Relaxed structures from a DFT study of an N vacancy near the interface of SiO2 on the polar faces of Al0.25Ga0.75N

They can include metastable forms and reference structures, such as a clean host or a free molecule. Learned potentials proposed many of the starting structures, and made any amorphous part.

A periodic cell (Al20Ga59H6N74O73Si33, charge -1), relaxed in r2SCAN:
265
Lattice="11.4786 0 0 -0.4415 11.4701 0 0.8757 -0.6175 24.9292" pbc="T T T"
N 2.262 8.851 0.409
N 8.458 7.194 0.496
N 4.585 11.069 0.549
N 9.362 4.17 0.652
N 6.208 4.91 0.708
N 3.26 5.733 0.684
N 0.118 6.458 0.67
N 5.393 7.941 0.653
N 1.834 0.426 0.827
N 7.187 1.916 0.824
N 0.991 3.41 0.807
N 10.715 9.574 0.807
N 7.749 10.332 0.804
N 10.333 1.144 0.891
N 4.093 2.716 0.913
Ga 7.992 5.416 1.244
Ga 1.88 7.041 1.236
Ga 10.257 7.725 1.22
Ga 4.058 9.305 1.184
Al 1.01 10.075 1.248
Ga 6.757 0.098 1.312
Ga 3.704 0.864 1.267
Ga 11.112 4.713 1.314
Ga 7.18 8.529 1.294
Al 0.55 1.674 1.422
Ga 8.972 2.405 1.375
Ga 2.742 3.993 1.391
Al 4.983 6.185 1.351
Al 9.447 10.867 1.405
Ga 5.873 3.185 1.46
N 3.678 0.877 3.235
N 7.991 5.462 3.224
N 4.965 6.232 3.249
N 1.93 7.027 3.219
N 10.231 7.735 3.191
N 7.114 8.499 3.23
N 4.063 9.236 3.177
N 1.054 9.992 3.155
N 6.732 0.108 3.255
N 0.575 1.671 3.28
N 8.928 2.426 3.311
N 2.76 4.024 3.317
N 11.124 4.708 3.256
N 9.4 10.812 3.273
N 5.872 3.229 3.364
Ga 1.894 0.344 3.821
Al 5.379 8.002 3.845
Al 2.338 8.774 3.846
Ga 10.734 9.518 3.839
Ga 10.273 1.144 3.899
Ga 7.163 1.895 3.936
Ga 4.082 2.687 3.895
Ga 0.99 3.459 3.922
Ga 9.349 4.224 3.912
Al 6.274 4.99 3.909
Al 3.219 5.767 3.888
Ga 0.124 6.496 3.856
Ga 8.468 7.236 3.876
Ga 7.612 10.291 3.885
Ga 4.527 11.038 3.868
N 1.859 0.349 5.749
N 5.366 8.041 5.749
N 10.251 1.135 5.826
N 4.077 2.7 5.815
N 0.955 3.471 5.85
N 6.276 4.987 5.803
N 3.187 5.778 5.789
N 0.147 6.466 5.825
N 8.468 7.257 5.823
N 2.356 8.753 5.764
N 10.711 9.523 5.782
N 7.561 10.322 5.827
N 4.539 11.03 5.815
N 7.137 1.861 5.862
N 9.397 4.23 5.856
Al 6.701 0.107 6.438
Ga 3.632 0.887 6.366
Ga 0.554 1.645 6.418
Al 11.139 4.715 6.445
Al 1.888 7.005 6.411
Ga 10.251 7.744 6.428
Al 4.093 9.282 6.42
Ga 1.006 10.037 6.404
Ga 9.358 10.802 6.412
Ga 8.915 2.414 6.453
Ga 5.849 3.197 6.492
Ga 2.747 3.979 6.451
Ga 8.028 5.475 6.511
Ga 4.963 6.265 6.503
Ga 7.122 8.525 6.484
N 3.54 0.987 8.244
N 6.693 0.124 8.304
N 0.562 1.611 8.35
N 11.14 4.691 8.33
N 1.895 6.992 8.312
N 4.137 9.256 8.315
N 9.344 10.789 8.341
N 8.903 2.401 8.372
N 2.778 3.952 8.395
N 10.219 7.751 8.368
N 7.082 8.493 8.444
N 1 10.087 8.367
N 5.823 3.225 8.452
N 7.984 5.447 8.461
N 5.017 6.257 8.495
Al 1.888 0.399 8.898
Ga 10.245 1.119 8.934
Al 4.067 2.676 8.943
Ga 0.096 6.488 8.947
Ga 2.371 8.789 8.912
Ga 0.994 3.407 9.008
Ga 9.369 4.176 9.02
Ga 10.671 9.534 8.964
Ga 7.542 10.321 9.006
Ga 4.461 11.137 9.015
Ga 7.144 1.856 9.071
Al 6.273 4.952 9.147
Ga 3.229 5.715 9.06
Ga 8.454 7.244 9.093
Al 5.363 8.037 9.143
N 1.936 0.362 10.823
N 10.285 1.121 10.838
N 4.083 2.591 10.812
N 9.415 4.108 10.937
N 0.147 6.513 10.871
N 2.345 8.746 10.878
N 10.695 9.549 10.95
N 7.586 10.316 10.911
Ga 3.934 0.628 11.029
N 7.243 1.837 11.022
N 0.982 3.306 10.952
N 8.488 7.227 11.036
N 6.287 4.917 11.119
N 3.171 5.72 11.054
N 5.309 8.055 11.118
Ga 1.013 10.06 11.211
Al 1.863 6.992 11.289
Ga 9.345 10.838 11.435
Al 0.562 1.524 11.481
Al 9.008 2.358 11.544
Ga 11.198 4.677 11.509
Ga 5.816 3.039 11.586
Ga 7.167 8.553 11.639
Ga 2.76 3.803 11.65
Ga 8.14 5.4 11.697
Ga 10.274 7.738 11.712
Ga 4.953 6.211 11.832
Al 3.944 9.185 11.926
Ga 6.815 0.163 12.077
O 4.518 10.871 12.128
O 11.761 0.956 13.104
O 5.522 2.079 13.158
O 9.345 2.14 13.24
H 2.795 3.789 13.173
O 11.417 5.151 13.248
H 10.478 7.9 13.223
O 8.731 5.295 13.416
O 2.952 8.832 13.365
O 7.442 8.977 13.409
O 4.976 6.262 13.685
O 9.116 11.054 13.681
Si 10.361 1.079 13.903
Si 7.471 10.525 13.865
Si 10.133 5.235 14.209
Si 5.372 2.401 14.72
Si 3.167 9.103 14.949
O 6.483 3.559 15.007
O 4.202 10.343 15.024
O 3.849 2.811 15.07
O 10.26 3.983 15.232
Si 4.368 6.333 15.178
O 10.189 6.527 15.231
O 3.087 5.309 15.269
O 10.752 1.443 15.432
O 6.866 10.627 15.373
O 3.805 7.788 15.588
O 5.715 1.163 15.697
O 1.283 3.26 15.66
Si 2.805 3.802 15.793
O 1.827 9.412 15.825
Si 5.37 11.042 15.883
Si 11.203 2.924 15.973
O 7.98 5.443 16.123
Si 7.326 3.953 16.312
O 5.407 6.123 16.432
Si 9.102 6.602 16.408
O 8.652 8.171 16.598
O 10.883 9.639 16.712
O 8.373 2.82 16.802
Si 0.944 9.354 17.18
O 3.161 3.8 17.357
Si 9.445 9.333 17.414
O 5.1 10.597 17.405
O 10.848 2.965 17.569
O 6.279 4.015 17.563
O 8.519 10.644 17.699
Si 5.828 5.535 17.889
O 9.688 6.194 17.869
O 1.04 7.928 17.99
Si 9.319 2.842 18.129
O 1.448 10.527 18.209
Si 3.225 4.591 18.742
O 7.123 6.164 18.69
Si 5.46 -0.41 18.949
O 4.545 5.535 18.862
O 1.936 5.551 18.902
O 9.869 8.845 18.906
O 9.144 1.481 18.968
Si 8.664 5.689 19.024
Si 8.523 -0.002 19.054
O 4.488 0.887 19.092
O 8.869 4.077 19.096
O 6.948 0.082 19.305
Si 1.476 7.048 19.295
Si 1.696 -0.404 19.736
O 3.336 3.399 19.806
O 4.529 9.761 19.813
O 2.1 1.142 19.964
O 2.738 7.795 19.975
Si 3.575 1.832 20.062
Si 9.996 9.777 20.23
O 11.198 10.844 20.159
O 8.667 10.675 20.349
O 9.104 6.375 20.413
O 11.75 6.818 20.383
Si 3.334 9.11 20.702
O 2.163 10.223 20.77
Si 10.357 7.075 21.153
O 10.203 8.671 21.368
O 4.343 1.893 21.477
O 5.761 -0.26 22.073
O 3.659 8.678 22.242
Si 5.238 1.162 22.579
O 10.219 6.47 22.688
O 6.166 8.634 23.116
O 5.321 4.172 23.21
O 1.546 7.322 23.201
O 6.441 1.939 23.343
O 8.765 4.11 23.332
O 11.492 4.229 23.26
O 2.73 4.731 23.303
O 10.153 1.913 23.353
O 7.415 6.262 23.375
O 8.177 -0.557 23.532
O 1.518 0.892 23.451
O 4.69 6.605 23.494
O 8.739 8.338 23.523
Si 2.676 8.398 23.523
Ga 5.994 10.364 23.506
Ga 1.152 5.583 23.647
O 1.975 9.88 23.623
O 10.311 10.364 23.575
O 4.101 0.67 23.709
Ga 7.003 3.73 23.696
Si 8.967 6.759 23.69
Ga 11.254 0.604 23.845
Si 10.185 3.46 23.765
Si 4.183 5.085 23.813
Si 6.153 7.237 23.805
Si 2.685 -0.04 23.998
Si 8.842 9.866 23.964
H 8.027 1.271 24.728
H 1.889 2.789 24.711
H 11.532 9.041 24.714
H 5.056 2.151 24.83

A periodic cell (Al20Ga59H6N74O73Si33, charge -2, net moment 1 μB), relaxed in r2SCAN:
265
Lattice="11.4786 0 0 -0.4415 11.4701 0 0.8757 -0.6175 24.9292" pbc="T T T"
N 2.313 8.809 0.42
N 8.499 7.141 0.486
N 4.634 11.038 0.549
N 9.419 4.128 0.651
N 6.255 4.863 0.713
N 3.309 5.686 0.685
N 0.173 6.416 0.671
N 5.429 7.905 0.656
N 1.892 0.398 0.832
N 7.242 1.88 0.832
N 1.048 3.367 0.817
N 10.761 9.53 0.814
N 7.796 10.31 0.828
N 10.391 1.107 0.897
N 4.145 2.666 0.91
Ga 8.044 5.368 1.247
Ga 1.935 6.998 1.248
Ga 10.309 7.68 1.223
Ga 4.107 9.274 1.196
Al 1.062 10.041 1.247
Ga 6.801 0.065 1.33
Ga 3.756 0.821 1.288
Ga 11.17 4.671 1.323
Ga 7.231 8.493 1.29
Al 0.609 1.632 1.44
Ga 9.03 2.365 1.387
Ga 2.802 3.943 1.405
Al 5.033 6.141 1.352
Al 9.504 10.829 1.417
Ga 5.921 3.139 1.472
N 3.747 0.824 3.245
N 8.057 5.409 3.22
N 5.029 6.177 3.244
N 1.996 6.972 3.219
N 10.303 7.684 3.188
N 7.189 8.45 3.223
N 4.13 9.19 3.179
N 1.123 9.951 3.154
N 6.797 0.06 3.266
N 0.649 1.618 3.294
N 8.999 2.375 3.32
N 2.83 3.965 3.329
N 11.195 4.658 3.259
N 9.475 10.765 3.279
N 5.929 3.173 3.374
Al 5.453 7.948 3.831
Al 2.401 8.724 3.845
Ga 10.81 9.468 3.849
Ga 1.972 0.293 3.857
Ga 10.35 1.093 3.919
Ga 7.231 1.846 3.949
Ga 4.144 2.62 3.933
Ga 1.058 3.406 3.942
Ga 9.421 4.176 3.921
Al 6.342 4.936 3.911
Al 3.286 5.711 3.899
Ga 0.193 6.445 3.873
Ga 8.543 7.184 3.877
Ga 7.689 10.244 3.889
Ga 4.594 10.989 3.89
N 5.463 7.972 5.718
N 2.427 8.69 5.745
N 1.965 0.296 5.783
N 10.349 1.079 5.84
N 6.36 4.923 5.795
N 3.262 5.712 5.795
N 0.229 6.407 5.835
N 8.566 7.197 5.816
N 10.809 9.468 5.784
N 7.662 10.272 5.826
N 4.628 10.961 5.828
N 7.218 1.806 5.868
N 4.142 2.609 5.855
N 1.03 3.412 5.863
N 9.482 4.179 5.856
Al 6.793 0.045 6.447
Ga 9.005 2.362 6.45
Al 1.971 6.952 6.429
Al 4.171 9.194 6.387
Ga 1.102 9.982 6.439
Ga 9.469 10.742 6.435
Ga 3.73 0.79 6.471
Ga 0.656 1.584 6.461
Ga 5.917 3.14 6.5
Ga 2.82 3.912 6.479
Al 11.222 4.659 6.47
Ga 8.111 5.419 6.517
Ga 5.046 6.204 6.491
Ga 10.344 7.696 6.455
Ga 7.218 8.467 6.457
N 4.218 9.091 8.233
N 6.814 0.062 8.307
N 1.979 6.929 8.326
N 3.697 0.821 8.384
N 0.689 1.541 8.382
N 9.004 2.356 8.356
N 5.883 3.166 8.443
N 2.856 3.862 8.411
N 11.225 4.63 8.352
N 10.33 7.708 8.389
N 7.203 8.437 8.398
N 1.124 10.029 8.378
N 9.496 10.726 8.361
N 8.071 5.393 8.461
N 5.109 6.177 8.462
Ga 10.351 1.083 8.938
Ga 7.232 1.839 9.022
Al 4.139 2.567 8.989
Ga 9.453 4.122 9.045
Ga 3.319 5.643 9.048
Ga 0.19 6.426 8.977
Ga 2.461 8.738 8.96
Ga 10.853 9.478 9.049
Ga 7.689 10.247 8.967
Al 1.987 0.305 9.06
Ga 1.071 3.336 9.065
Al 6.35 4.891 9.139
Ga 8.56 7.197 9.095
Al 5.49 7.955 9.07
Ga 4.609 10.935 9.068
N 10.304 1.118 10.836
N 4.09 2.522 10.822
N 1.865 0.32 10.934
N 0.266 6.481 10.899
N 2.532 8.74 10.934
N 7.801 10.245 10.881
N 7.271 1.852 10.951
N 1.014 3.264 11.012
N 9.469 4.065 10.961
N 3.262 5.678 11.021
N 8.589 7.192 11.028
N 5.467 8.076 11.015
N 10.898 9.495 11.018
N 6.333 4.894 11.088
Al 4.262 9.649 11.238
Al 2.001 6.992 11.25
Ga 9.548 10.787 11.33
Ga 6.805 0.006 11.514
Ga 11.254 4.656 11.545
Al 0.539 1.472 11.58
Al 9.018 2.309 11.584
Ga 5.82 3.009 11.578
Ga 3.78 0.669 11.655
Ga 2.816 3.779 11.655
Ga 8.177 5.37 11.662
Ga 10.382 7.711 11.728
Ga 7.293 8.527 11.664
Ga 1.215 10.024 11.718
Ga 5.019 6.248 11.774
O 5.224 2.193 13.129
O 11.608 0.808 13.167
H 2.804 3.793 13.182
H 10.495 7.827 13.246
O 7.086 0.047 13.289
O 9.306 2.06 13.276
O 11.364 5.138 13.29
O 8.665 5.288 13.405
O 7.517 8.949 13.435
O 1.7 9.68 13.471
O 4.986 6.181 13.622
Si 10.251 1.004 14.052
Si 7.457 10.414 14.114
Si 10.057 5.278 14.205
O 9.019 11.019 14.213
O 3.28 7.861 14.619
Si 5.241 2.417 14.704
Si 2.685 9.373 14.694
O 3.982 10.365 14.74
O 6.379 3.578 14.889
Si 4.12 6.51 14.941
O 3.753 2.846 15.214
O 2.976 5.368 15.214
O 10.085 6.602 15.194
O 10.118 4.068 15.276
O 10.703 1.538 15.523
O 6.593 10.336 15.514
O 5.614 1.115 15.589
O 1.152 3.377 15.714
Si 5.112 10.976 15.738
Si 2.69 3.893 15.818
Si 11.073 3.033 16.03
O 7.739 5.697 15.967
O 1.926 9.507 16.119
Si 7.116 4.19 16.166
Si 8.95 6.758 16.311
O 5.007 6.662 16.355
O 8.615 8.351 16.523
O 10.887 9.745 16.697
O 8.127 3.096 16.789
O 5.936 4.375 17.273
Si 0.884 9.43 17.313
Si 9.422 9.498 17.344
O 4.629 10.611 17.252
O 2.957 3.964 17.397
O 10.62 3.12 17.613
O 8.533 10.839 17.578
Si 5.548 5.884 17.704
O 9.451 6.297 17.791
O 0.918 7.957 18.034
Si 9.063 3.043 18.108
O 1.295 10.567 18.419
O 6.884 6.407 18.534
Si 5.231 -0.393 18.783
Si 3.107 4.71 18.789
O 4.349 5.76 18.786
Si 8.361 0.116 18.901
O 8.814 1.661 18.899
Si 8.39 5.872 18.942
O 9.809 9.042 18.866
O 6.775 -0.005 19.007
O 4.364 0.964 19.042
O 8.57 4.259 19.089
O 1.786 5.595 19.094
Si 1.314 7.115 19.366
O 3.358 3.49 19.817
O 4.342 9.831 19.752
Si 1.582 -0.304 19.918
O 2.035 1.244 20.078
Si 3.533 1.908 20.075
O 2.537 7.9 20.065
Si 9.835 9.934 20.223
O 8.516 10.854 20.231
O 8.839 6.562 20.329
O 11.522 6.949 20.369
O 11.082 10.958 20.364
Si 3.221 9.195 20.74
O 2.088 10.34 20.939
Si 10.114 7.191 21.096
O 9.908 8.781 21.34
O 4.372 1.901 21.457
O 5.819 -0.271 22.041
O 3.664 8.711 22.239
Si 5.262 1.14 22.547
O 10.096 6.481 22.581
O 6.157 8.611 23.122
O 5.368 4.171 23.194
O 11.484 4.268 23.24
O 1.599 7.281 23.198
O 6.455 1.916 23.334
O 10.226 1.894 23.341
O 8.794 4.074 23.345
O 2.767 4.668 23.31
O 7.399 6.222 23.38
O 1.559 0.846 23.451
O 4.681 6.589 23.503
Si 2.722 8.361 23.537
Ga 6.026 10.351 23.493
O 7.775 10.881 23.532
O 8.707 8.302 23.597
O 10.345 10.319 23.6
O 4.136 0.616 23.674
Ga 7.032 3.695 23.703
Ga 1.207 5.549 23.651
Si 8.947 6.718 23.694
O 1.987 9.826 23.686
Si 10.225 3.438 23.766
Si 4.216 5.05 23.818
Si 6.153 7.215 23.813
Ga 11.296 0.564 23.854
Si 2.725 -0.083 24.003
Si 8.872 9.836 23.992
H 8.083 1.233 24.736
H 1.953 2.74 24.721
H 11.579 9.001 24.724
H 5.114 2.091 24.826

A periodic cell (Al20Ga59H6N74O73Si33, charge +3), relaxed in r2SCAN:
265
Lattice="11.4786 0 0 -0.4415 11.4701 0 0.8757 -0.6175 24.9292" pbc="T T T"
N 2.341 8.855 0.447
N 8.523 7.191 0.523
N 4.659 11.091 0.583
N 9.442 4.177 0.682
N 6.272 4.917 0.737
N 3.326 5.739 0.727
N 0.193 6.471 0.709
N 5.452 7.959 0.692
N 1.939 0.453 0.847
N 1.072 3.423 0.839
N 10.8 9.591 0.844
N 10.416 1.151 0.923
N 7.263 1.93 0.856
N 4.171 2.715 0.93
N 7.823 10.357 0.865
Ga 8.064 5.416 1.244
Ga 10.332 7.74 1.224
Ga 4.132 9.327 1.203
Ga 6.828 0.116 1.337
Ga 3.791 0.875 1.307
Ga 11.19 4.724 1.326
Ga 1.956 7.056 1.256
Ga 7.251 8.543 1.302
Al 1.101 10.099 1.256
Al 0.637 1.685 1.432
Ga 9.056 2.414 1.384
Ga 2.825 3.996 1.411
Al 5.055 6.197 1.367
Al 9.532 10.882 1.432
Ga 5.945 3.197 1.475
N 8.082 5.483 3.241
N 10.326 7.762 3.217
N 4.153 9.269 3.233
N 1.152 10.028 3.196
N 6.817 0.13 3.305
N 3.773 0.896 3.297
N 0.676 1.686 3.31
N 9.022 2.445 3.342
N 11.219 4.73 3.283
N 5.051 6.259 3.281
N 2.019 7.058 3.261
N 7.203 8.523 3.263
N 9.498 10.834 3.315
N 5.952 3.244 3.399
N 2.854 4.037 3.356
Ga 10.836 9.541 3.844
Ga 1.991 0.371 3.853
Ga 10.374 1.17 3.902
Ga 7.257 1.921 3.938
Ga 4.168 2.704 3.923
Ga 1.078 3.479 3.926
Ga 9.442 4.252 3.903
Al 6.367 5.015 3.894
Al 3.305 5.792 3.89
Ga 0.215 6.52 3.854
Ga 8.564 7.257 3.863
Al 5.47 8.028 3.85
Al 2.428 8.804 3.866
Ga 7.711 10.314 3.881
Ga 4.621 11.06 3.9
N 1.984 0.393 5.828
N 6.38 5.021 5.803
N 3.278 5.814 5.813
N 8.582 7.29 5.831
N 5.467 8.079 5.79
N 2.458 8.797 5.834
N 10.836 9.564 5.819
N 10.373 1.172 5.855
N 7.245 1.899 5.893
N 4.166 2.715 5.886
N 1.048 3.501 5.874
N 9.5 4.271 5.868
N 0.25 6.502 5.852
N 7.679 10.362 5.856
N 4.651 11.06 5.918
Al 6.84 0.149 6.431
Ga 3.742 0.916 6.421
Ga 0.665 1.689 6.441
Ga 9.036 2.462 6.42
Ga 2.826 4.021 6.439
Al 11.239 4.754 6.438
Al 1.978 7.039 6.413
Ga 10.362 7.78 6.419
Ga 7.25 8.557 6.443
Al 4.194 9.299 6.424
Ga 1.11 10.089 6.435
Ga 9.484 10.841 6.398
Ga 5.954 3.244 6.459
Ga 8.134 5.512 6.487
Ga 5.063 6.284 6.459
N 11.248 4.739 8.343
N 6.839 0.179 8.366
N 3.73 0.967 8.424
N 0.711 1.654 8.407
N 9.031 2.456 8.357
N 5.926 3.291 8.443
N 2.862 3.996 8.396
N 1.996 7.048 8.36
N 10.345 7.809 8.379
N 7.227 8.54 8.425
N 4.239 9.296 8.446
N 9.486 10.842 8.354
N 8.088 5.498 8.461
N 5.119 6.291 8.468
N 1.129 10.165 8.481
Ga 4.63 11.153 8.809
Ga 10.367 1.18 8.917
Al 4.176 2.762 8.914
Ga 2.424 8.824 8.905
Al 2.019 0.472 9.01
Ga 7.273 1.989 8.983
Ga 1.085 3.465 9.032
Ga 9.477 4.233 8.995
Ga 3.34 5.757 9.027
Ga 0.182 6.525 8.954
Ga 10.787 9.578 8.985
Ga 7.722 10.335 8.955
Al 6.377 5.018 9.113
Ga 8.595 7.28 9.066
Al 5.55 8.017 9.061
N 10.349 1.202 10.826
N 4.146 2.803 10.761
N 9.491 4.17 10.916
N 0.241 6.578 10.891
N 7.735 10.355 10.9
N 2.073 0.488 11.01
N 7.294 1.985 10.971
N 1.049 3.38 11.003
N 3.273 5.828 11.019
N 8.629 7.28 11.016
N 5.504 8.092 11.032
N 10.815 9.617 10.989
O 4.585 11.094 11.004
N 6.349 5.015 11.124
N 2.46 8.84 11.113
Al 1.947 7.042 11.267
Al 4.222 9.35 11.284
Ga 1.094 10.169 11.316
Ga 9.491 10.917 11.444
Ga 6.956 0.218 11.546
Al 9.085 2.447 11.537
Ga 5.872 3.17 11.527
Ga 11.247 4.749 11.531
Ga 3.816 1.155 11.592
Al 0.57 1.618 11.569
Ga 2.798 3.996 11.637
Ga 7.341 8.564 11.634
Ga 8.218 5.462 11.654
Ga 10.388 7.784 11.755
Ga 5.013 6.289 11.853
O 5.019 1.883 13.003
O 11.66 0.852 13.107
H 2.947 3.91 13.149
O 9.291 2.083 13.215
O 6.814 -0.199 13.276
O 11.365 5.182 13.279
H 10.571 7.96 13.267
O 8.668 5.235 13.376
O 7.536 8.852 13.425
O 4.794 6.449 13.678
O 9 11.02 13.784
Si 10.268 1.031 13.945
Si 7.472 10.331 14.021
Si 10.051 5.214 14.209
Si 5.088 2.299 14.609
O 4.069 10.228 14.635
O 6.251 3.437 14.731
O 3.605 2.724 15.04
O 10.113 3.941 15.195
O 2.973 5.28 15.22
Si 4.16 6.403 15.169
O 10.032 6.499 15.218
O 10.657 1.407 15.452
O 3.456 7.851 15.491
O 6.732 10.354 15.496
Si 5.244 10.956 15.549
O 5.536 1.062 15.572
O 1.093 3.282 15.68
Si 2.623 3.79 15.789
Si 3.327 9.38 15.836
O 7.709 5.451 15.914
Si 11.023 2.907 16.006
Si 7.069 3.954 16.073
O 1.834 9.703 16.208
Si 8.875 6.54 16.335
O 5.15 6.312 16.458
O 8.11 2.841 16.603
O 8.479 8.117 16.551
O 10.792 9.469 16.563
O 4.405 10.267 16.968
O 5.95 4.026 17.25
O 3.003 3.758 17.326
Si 9.353 9.265 17.299
Si 0.722 9.35 17.362
O 8.498 10.63 17.445
O 10.541 2.9 17.561
Si 5.578 5.501 17.82
O 9.414 6.062 17.785
Si 8.967 2.784 18.001
O 0.972 7.879 18.012
O 0.98 10.528 18.436
O 6.607 -0.326 18.59
O 6.884 6.076 18.61
Si 8.214 -0.142 18.73
O 8.623 1.404 18.75
Si 4.601 10.851 18.676
Si 3.014 4.475 18.757
O 4.343 5.407 18.847
O 9.823 8.912 18.814
O 4.198 0.736 18.879
O 1.707 5.419 18.913
O 8.514 3.969 19.008
Si 8.409 5.585 18.972
Si 1.296 6.933 19.317
O 4.145 9.635 19.617
O 3.098 3.219 19.746
Si 3.45 1.68 20.043
O 2.601 7.562 20.029
Si 0.933 10.959 20.005
O 8.28 10.59 20.081
Si 9.675 9.777 20.194
O 2.014 0.946 20.255
O 8.9 6.245 20.347
O 11.515 6.848 20.336
O 10.861 10.858 20.445
Si 3.103 8.936 20.698
O 1.825 9.915 20.848
Si 10.102 7.033 21.09
O 4.476 1.793 21.275
O 9.743 8.604 21.276
O 5.827 -0.297 22.039
O 3.649 8.615 22.186
Si 5.31 1.149 22.495
O 10.117 6.457 22.624
O 5.356 4.162 23.249
O 6.152 8.647 23.155
O 6.504 1.94 23.261
O 11.519 4.282 23.277
O 2.775 4.721 23.348
O 1.57 7.343 23.261
O 10.226 1.918 23.391
O 8.813 4.114 23.386
O 7.417 6.253 23.414
O 1.578 0.879 23.483
O 4.709 6.613 23.541
Si 2.745 8.384 23.545
Ga 6.062 10.387 23.506
O 8.248 -0.555 23.563
O 4.159 0.73 23.639
O 8.728 8.328 23.639
O 10.377 10.333 23.614
Ga 7.048 3.717 23.69
Ga 1.212 5.594 23.674
Si 8.967 6.743 23.724
O 2.109 9.891 23.667
Si 10.245 3.469 23.788
Si 6.175 7.249 23.839
Ga 11.314 0.588 23.859
Si 4.228 5.083 23.85
Si 2.78 -0.016 24.008
Si 8.902 9.864 24.017
H 1.977 2.807 24.742
H 8.111 1.281 24.758
H 5.113 2.129 24.841
H 11.612 9.063 24.75
